Calculated properties

When an O atom (bonded to 1 Si at 1.60 Å and 1 Hf at 1.96 Å with an angle of 131°; 5.5 Å from the defect's centre; 0.6 Å into the amorphous SiO2 from the interface) at interstitial H (charge -1; 0.8 Å into the amorphous SiO2 from the interface) in a stack of interface model of monoclinic HfO₂(001) on a-SiO₂ is calculated with hybrid DFT (HSE06) (remark: one small model of the interface), the q_O (IAO, ground state) is -0.83 e.